Formula	Space group	System	Functional	Electronic density of states near the Fermi level (within about 0.4 eV) [states/eV per atom]
PdCuSn	I4/mmm	neutral Cu-on-Sn antisite, 30-atom cell	DFT-HSE06	0.316